Computed values

* SnO2 (P42/mnm) with Sb on 2.08% of the Sn sites (5.7×10²⁰ cm⁻³), periodic array of neutral dopants, at the undoped r2SCAN lattice, no spin-orbit coupling: LAK on r2SCAN geometries (remark: the same calculation in HSE06 missed its lab check) calculated Δ(E_C − E_V) of the pristine host with the same density n of jellium-compensated electrons -0.001 eV, blue shift of the absorption edge of the undoped host at the same electron concentration in jellium 0.991 eV, optical mass m_opt with the donors replaced by host atoms and jellium at the same free-electron count 0.350 m_e, unscreened plasma energy E_p of the undoped host with an equal conduction-electron density on a uniform positive background 1.50 eV
* S-doped GaAs (F-43m, 8.1×10²⁰ cm⁻³, 3.7% of As sites substituted), neutral dopants arranged periodically, fixed undoped r2SCAN cell, without spin-orbit interaction: r²SCAN (remark: the same calculation in HSE06 missed its lab check) calculated Δ(E_C − E_V) of the pristine host with the same density n of jellium-compensated electrons -0.005 eV
* Ge-doped InP (F-43m, 6.1×10²⁰ cm⁻³, 3.12% of P sites substituted), periodically arranged neutral impurities, cell dimensions from r2SCAN+rVV10 for the undoped crystal, no spin-orbit interaction: r²SCAN (remark: the same calculation in HSE06 missed its lab check) calculated E_g(charged) − E_g(neutral) for the undoped host with as many holes in jellium 0.012 eV, blue shift of the absorption edge of the undoped host at the same hole concentration in jellium 0.336 eV, hole optical mass in the jellium-doped pure host at equal carrier density 0.515 m_e, unscreened ħω_p (undoped host, same hole concentration in jellium) 1.28 eV
* Si-doped InAs (F-43m, 5.6×10²⁰ cm⁻³, 3.12% of As sites substituted), periodically arranged neutral impurities, cell dimensions from r2SCAN+rVV10 for the undoped crystal, no spin-orbit interaction: TASK on r2SCAN geometries (remark: the same calculation in HSE06 missed its lab check) calculated E_g(charged) − E_g(neutral) for the undoped host with as many holes in jellium 0.012 eV, blue shift of the absorption edge of the undoped host at the same hole concentration in jellium 0.376 eV, hole optical mass in the jellium-doped pure host at equal carrier density 0.462 m_e, unscreened ħω_p (undoped host, same hole concentration in jellium) 1.29 eV
* InP (space group F-43m) doped with C to 1.2×10²¹ cm⁻³ (6.25% substitution of P), periodically arranged neutral impurities, cell dimensions from r2SCAN+rVV10 for the undoped crystal, no spin-orbit interaction: LAK on r2SCAN geometries (remark: the same calculation in HSE06 missed its lab check) calculated E_g(charged) − E_g(neutral) for the undoped host with as many holes in jellium 0.018 eV, blue shift of the absorption edge of the undoped host at the same hole concentration in jellium 0.477 eV, hole optical mass in the jellium-doped pure host at equal carrier density 0.581 m_e, unscreened ħω_p (undoped host, same hole concentration in jellium) 1.71 eV
* Fd-3m silicon host with antimony impurities at 3.12% occupancy of the Si site (1.5×10²¹ cm⁻³), neutral dopants arranged periodically, fixed undoped r2SCAN cell, without spin-orbit interaction: HSE06 on r2SCAN geometries (remark: this method missed its lab check) calculated Δ(E_C − E_V) of the pristine host with the same density n of jellium-compensated electrons -0.055 eV, optical mass m_opt with the donors replaced by host atoms and jellium at the same free-electron count 0.353 m_e, unscreened plasma energy E_p of the undoped host with an equal conduction-electron density on a uniform positive background 2.46 eV
* hexagonal ZnO (P63mc) with Si substituting for 6.25% of the Zn atoms (2.6×10²¹ cm⁻³), neutral dopants arranged periodically, fixed undoped r2SCAN cell, without spin-orbit interaction: r²SCAN (remark: the same calculation in HSE06 missed its lab check) calculated Δ(E_C − E_V) of the pristine host with the same density n of jellium-compensated electrons -0.115 eV, blue shift of the absorption edge of the undoped host at the same electron concentration in jellium 2.667 eV, optical mass m_opt with the donors replaced by host atoms and jellium at the same free-electron count 0.705 m_e, unscreened plasma energy E_p of the undoped host with an equal conduction-electron density on a uniform positive background 3.22 eV
* Te-doped InP (F-43m, 6.1×10²⁰ cm⁻³, 3.12% of P sites substituted), periodically arranged neutral impurities, cell dimensions from r2SCAN+rVV10 for the undoped crystal, no spin-orbit interaction: LAK on r2SCAN geometries (remark: the same calculation in HSE06 missed its lab check) calculated Δ(E_C − E_V) of the pristine host with the same density n of jellium-compensated electrons -0.005 eV